Computed values

In experiments on NaTe (phase not stated), the formation enthalpy is -173.3 kJ/mol. According to r²SCAN, NaTe (I4/mcm) has a formation energy of -0.82 eV/atom. According to r²SCAN, GdNiAs (P6<sub>3</sub>/mmc, No. 194) has a formation energy of -1.14 eV/atom. At the r²SCAN level, ThNbN2 (R-3m) shows a formation energy of -1.38 eV/atom. At the GGA-PBE level, Cs<sub>5</sub>CuSe<sub>3</sub> (P6<sub>3</sub>/mmc, No. 194) shows a formation energy of -0.97 eV/atom. According to r²SCAN, ScNbS<sub>2</sub> (P2<sub>1</sub>/m, No. 11) has a formation energy of -1.55 eV/atom. At the HSE level, LuGaO3 (R3c) shows a formation energy of -2.75 eV/atom. At the r²SCAN level, KHgF<sub>3</sub> (R-3c, No. 167) shows a formation energy of -2.16 eV/atom. According to r2SCAN+rVV10, KInSn<sub>2</sub>Se<sub>6</sub> (P1, No. 1) has a formation energy of -0.68 eV/atom. At the GGA-PBE level, AgHgF<sub>8</sub> (P-1, No. 2) shows a formation energy of -0.86 eV/atom. At the GGA-PBE level, Li3In (P63/mmc) shows a formation energy of -0.22 eV/atom. At the r2SCAN+D4 level, Li<sub>5</sub>BiS<sub>4</sub> (R-3m, No. 166) shows a formation energy of -1.22 eV/atom. According to r²SCAN, KAlTiO<sub>4</sub> (P31c, No. 159) has a formation energy of -3.05 eV/atom. At the r2SCAN+rVV10 level, Y<sub>2</sub>Tc<sub>3</sub>NiP<sub>4</sub> (P-4m2, No. 115) shows a formation energy of -0.97 eV/atom. According to GGA-PBE, CuAlF<sub>6</sub> (R32, No. 155) has a formation energy of -2.38 eV/atom. At the HSE level, Lu<sub>4</sub>In<sub>2</sub>O<sub>9</sub> (Pmm2, No. 25) shows a formation energy of -2.81 eV/atom. At the r²SCAN level, TaVGeC (P6<sub>3</sub>mc, No. 186) shows a formation energy of -0.52 eV/atom. At the GGA-PBE level, CaCu5-type YCu5 (P6/mmm) shows a formation energy of -0.20 eV/atom. According to r²SCAN, Eu<sub>2</sub>TiO<sub>5</sub> (P2<sub>1</sub>/m, No. 11) has a formation energy of -3.29 eV/atom. According to GGA-PBE, YRh2Ge2 (I4/mmm) has a formation energy of -0.89 eV/atom. According to r2SCAN+rVV10, Co<sub>2</sub>PtS<sub>3</sub> (P4<sub>2</sub>/mmc, No. 131) has a formation energy of -0.48 eV/atom. At the r²SCAN level, K2GdReH6 (Fm-3m) shows a formation energy of -0.11 eV/atom. According to r²SCAN, Ba<sub>2</sub>BiNbO<sub>6</sub> (R-3, No. 148) (no spin) has a formation energy of -2.69 eV/atom. At the r2SCAN+U+rVV10 level, KVMoCl<sub>6</sub> (P3, No. 143) shows a formation energy of -1.60 eV/atom. According to GGA-PBE, ZrBr (P4/nmm, No. 129) has a formation energy of -0.75 eV/atom.